First-principles data

aqueous conversion of [Ta(CH4N2O)(OH)5] (octahedral, singlet, ligand bound by 1 carbonyl O) to [TaO(CH4N2O)(OH)3] (trigonal bipyramidal, singlet, ligand bound by 1 carbonyl O), balanced by liquid water; ligand, in any protonation state: urea by ωB97M-V/SMD//B3LYP-D4 with no outer waters (remark: not checked against measurements) -> standard Gibbs energy change at 25 °C 10.4 kJ/mol
one HF molecule on free-standing monolayer h-BN with a divacancy by r2SCAN+rVV10 (remark: r2SCAN+rVV10 missed its lab check on the few such cases measured; the molecule can also react with the sheet) -> adsorption energy (in its physisorption well, negative if bound) -0.370 eV
Na_i in amorphous SiO2, in charge state +1, mean value across supercells by r²SCAN (remark: this method missed its lab check; a learned potential made the glass) -> barrier to migrate 10 Å from its lowest site 0.45 eV
rutile-type TiO2–SnO2 superlattice with (110) interfaces, (m, n) = (2, 2) cation layers, stress σ = 0, SG P-1, ideal rutile basis, a ≤ b by GGA-PBEsol (remark: the same calculation in PBEsol on the r2SCAN+rVV10 structure missed its lab check) -> optical permittivity along a 5.21, optical permittivity along b 5.13, optical permittivity along c 6.18
CoSi (P213), Co on Si's site by RPBE + dilute-defect thermodynamics with r2SCAN vibrations (remark: not checked against measurements; the vibrations' electronic state is unsure) -> log10 of the equilibrium concentration per lattice site at 400 °C (stoichiometric crystal) -8.3, log10 of the equilibrium concentration per lattice site at 400 °C (0.2 at.% excess Co) -2.7, log10 of the equilibrium concentration per lattice site at 400 °C (0.2 at.% excess Si) -19.4
native copper oxide modeled as Cu2O(100) with 5.6 bridging OH nm⁻², reaction RuCpEt(CO)2 → Ru(C5H5)Et(CO)* + CO (RuCpEt(CO)2 = dicarbonyl(cyclopentadienyl)(ethyl)ruthenium), A = 1.43 nm² per cell by optB88-vdW//r2SCAN+rVV10 (remark: r2SCAN+rVV10 missed its lab check on barriers; a lower path may exist) -> activation barrier (from the adsorbed state) 1.73 eV, transition-state energy (relative to the separated reactants) 0.87 eV
interstitial oxygen in amorphous indium gallium zinc oxide (In:Ga:Zn = 10:1:1), site that forms a peroxide in charge state 0, with O–In bond lengths of 2.13 and 2.20 Å for one O and 2.14, 2.29 and 2.47 Å for the other by DD-PBE0 (remark: a learned potential made the glass; not checked against measurements, and a related check on crystals missed; one site in one model) -> transition level below conduction band (0/-2) 1.06 eV, transition level above valence band (0/-2) 1.74 eV
the reaction Ta(NH2)Cl3* + H* → Ta(NH2)Cl2* + HCl* on N-terminated ε-TaN(10-11) by optB88-vdW//rev-vdW-DF2 (remark: the same calculation in rev-vdW-DF2 missed its lab check; the saddle is mainly another motion than the bond's breaking; a reactant or product has no intact minimum) -> activation barrier from the separately adsorbed reactants 3.07 eV
a-In-Ga-O (cation ratio In:Ga = 1:2), O atom (bonded to 3 Ga; 2.81 Å from the defect) at an O vacancy holding two H (charge 0; as two H on metals; the missing O was bonded to 1 In and 2 Ga; nearest metals Ga at 1.9 Å, In at 2.4 Å, In at 3.1 Å, Ga at 3.3 Å and Ga at 3.4 Å) by r²SCAN (remark: not checked against measurements; a learned potential made the glass; includes a lasting rearrangement of the glass; with the core hole its sign may differ) -> initial-state O 1s binding-energy shift (relative to its element's mean in the defect-free film) 0.29 eV, initial-state O 1s binding-energy shift (relative to the same atom without the defect) -0.09 eV
methylated amorphous SiO2 (a model of SiOCH), with 2.8 Si-CH3 and 1.4 OH per nm², inhibitor layer of acetylacetone (enol) (bound by Hacac + OH* → C5H7O2* + H2O), 1.45 nm² cell by rev-vdW-DF2//r2SCAN+rVV10 (remark: r2SCAN+rVV10 missed its lab check on layers' densities and losses; another form might fill its gaps; one patch of a glass that a learned potential made; the slab may have a lower form; this layer may not form) -> saturation coverage (until sites run out or further molecules gain over 0.8 eV less than the first) 0.7 molecules per nm²
formation of the loosely bound complex InF2(C2H4)⁻ and a free F atom by DEA to InF3(C2H4) in the gas phase by PBE0-D3(BJ)//ωB97X-D3(BJ) (remark: not checked against measurements) -> thermochemical threshold energy at 0 K 1.60 eV
GaN (wurtzite), Ca content 12.5% and Si content 12.5% of cation sites, stress-free, single Ga36Ca6Si6N48 special quasirandom structure, lowest-barrier path found without constraints for polarization reversal in 48 formula units by r2SCAN+rVV10 -> volume per cation site (at the transition state) 23.77 Å³, c/a ratio (at the transition state) 1.620, theoretical band gap (at the transition state) 1.8 eV
InP (F-43m) with Si replacing 3.12% of the In atoms (6.1×10²⁰ cm⁻³), periodically arranged neutral impurities, cell dimensions from r2SCAN+rVV10 for the undoped crystal, no spin-orbit interaction by r²SCAN (remark: the same calculation in HSE06 missed its lab check) -> theoretical change in the band gap on doping (between the host-like band edges) -0.071 eV
180° domain wall of (100) orientation in Hf0.5Zr0.5O2 in its polar orthorhombic Pca2_1 structure, with the tetragonal pattern kept and the polar layers in register, cations ordered in planes that alternate along c, at -3% biaxial strain across the polar axis by r2SCAN+rVV10 (remark: not checked against measurements; the cell's two walls differ) -> wall energy 314.1 mJ/m², barrier for the whole wall to move one step (with oxygen staying in its cation tetrahedron) 63.1 mJ/m², field that removes the barrier for the whole wall to move at 0 K (with oxygen staying in its cation tetrahedron) 5.0 MV/cm
Si-N cleavage reaction in silicon nitride wet etching by aqueous HF2⁻ (model cluster Si(NHSiH3)(OH)2-NHSiH3), 3 added explicit waters, c(etchant) = 1 mol/L, associative path instead of the lowest path located by LC-ωPBE-D3(BJ)/SMD//B3LYP-D4 (remark: this method missed its lab check; ωB97M-V's Si-N barriers are far below those from measured etch rates) -> Gibbs energy barrier at 25 °C (largest rise from the reactants or any minimum reached first) 59.7 kJ/mol
antiparallel bilayer of WSe2 sliding from AbA BaB to AbA CbC stacking, stacking sequence read from the bottom up, capital letters denote anions by LDA (remark: not checked against measurements; the LDA lacks long-range dispersion) -> interlayer binding energy (in AbA BaB stacking) 13.55 meV/Å²